[PBEsol] monoclinic LuDyO4 (lutetium dysprosium oxide) (space group #8): average Dy-site bond length (7 nearest neighbors) = 2.309 Å